Simulation summary

We ran DFT (r2SCAN) on the 21 Ga atoms in amorphous In-Ga-Zn oxide (In:Ga:Zn = 1:3:6) (defect-free, quenched sample 7) (remark: not checked against measurements; a learned potential made the glass) and found that its width (standard deviation) of the distribution of initial-state 1s shifts over gallium atoms is 0.19 eV, its lowest initial-state Ga 1s core-level shift (CLS) with respect to the mean binding energy is -0.36 eV and its maximum initial-state Ga 1s binding-energy shift relative to the mean over these atoms is 0.33 eV.